With BLYP, we obtain for monoclinic Na₆Si₃OS₈ [P2₁/c, #14] a calculated lowest direct bandgap of 3.23 eV.
With PBE0, we obtain for paraelectric antimony sulphoiodide [Pnma, #62] a calculated lowest direct bandgap of 3.16 eV. In the lab, it shows a smallest direct gap of 1.88 eV (paraelectric, along c, 298 K, E parallel to c, absorption edge).
With BEEF-vdW, we obtain for Sn2P2S6 [Pc] a calculated lowest direct bandgap of 2.41 eV.
With HSEsol, we obtain for niobium iron antimonide half-Heusler a calculated lowest direct bandgap of 2.19 eV.
With DFT-PBE, we obtain for orthorhombic SmBiW₂O₉ [Pnma, #62] (remark: 4f levels left out) a calculated lowest direct bandgap of 3.11 eV.
With HSEsol, we obtain for orthorhombic BaEu₂ZnO₅ [Pnma, #62] a calculated lowest direct bandgap of 3.15 eV.
With r2SCAN-L, we obtain for chalcopyrite CdGeP2 [I-42d] a calculated lowest direct bandgap of 0.96 eV. Experiment gives it a band gap of 1.8 eV.
With HSE06, corrected for spin-orbit coupling, we obtain for Ba3Bi2TeO9 [P-3c1] a calculated lowest direct bandgap of 2.39 eV.